First-principles data

[r2SCAN+D3(BJ)] YbOCl (space group R-3m), at 2 GPa: volume strain εV = -4.011 %
[r2SCAN] Zr2CO (space group R-3m), under an applied pressure of 6 GPa: volume strain εV = -2.668 %
[HSE06] scheelite-type LuVO4, under an applied pressure of 20 GPa: volume strain εV = -9.562 %
[r2SCAN] GaAl2N3 (space group P63mc), under an applied pressure of 4 GPa: volume strain εV = -1.834 %
[r2SCAN] Sr2BiSbO6 (space group R-3), under an applied pressure of 8 GPa: volume strain εV = -5.317 %
[r2SCAN] calcite-type ZnCO3, under an applied pressure of 6 GPa: volume strain εV = -4.088 %
[HSE06] Sc2AlN3 (space group I4/mmm), under an applied pressure of 1.5 GPa: volume strain εV = -0.666 %
[r2SCAN+D3(BJ)] Tl2Ga2S3Te (space group P3m1), under an applied pressure of 2 GPa: volume strain εV = -5.621 %
[HSE06+D3] InGaSe2 (space group P3m1), at 1 GPa: volume strain εV = -4.003 %
[HSE06] Ag2ZnSnS4 (space group I-4), at 8 GPa: volume strain εV = -10.21 %
[r2SCAN] YAgO2 (space group P63/mmc), under an applied pressure of 16 GPa: volume strain εV = -10.65 %
[r2SCAN+rVV10] TiSnPtSe6 (space group P312), under an applied pressure of 6 GPa: volume strain εV = -12.56 %
[r2SCAN] 4H-SiC, under an applied pressure of 10 GPa: volume strain εV = -3.984 %
[r2SCAN+rVV10] GeO (space group Imm2), at 1 GPa (remark: doubtful): volume strain εV = -7.768 %
[r2SCAN] Al5AsSb4 (space group R3m), under an applied pressure of 0.5 GPa: volume strain εV = -0.835 %
[r2SCAN] Al5N2PAs2 (space group R3m), at 8 GPa: volume strain εV = -6.726 %
[HSE06] BaMgO2 (space group P4/nmm), at 16 GPa: volume strain εV = -11.58 %
[r2SCAN] GaAl2P2Sb (space group I-4m2), at 4 GPa: volume strain εV = -4.684 %
[PBEsol] Al2PSb (space group R3m), under an applied pressure of 4 GPa: volume strain εV = -5.267 %
[r2SCAN] ScZn3InO6 (space group R3m), under an applied pressure of 2 GPa: volume strain εV = -1.255 %
[PBEsol] Al3PSb2 (space group P3m1), under an applied pressure of 1.5 GPa: volume strain εV = -2.316 %
[r2SCAN] RuCoPbO6 (space group P312), under an applied pressure of 6 GPa: volume strain εV = -9.617 %
[PBEsol] Ti2PtPdGa2 (space group P-6m2), under an applied pressure of 8 GPa: volume strain εV = -4.354 %
[r2SCAN] magnesite (MgCO3) (space group R-3c), at 15 GPa: volume strain εV = -9.657 %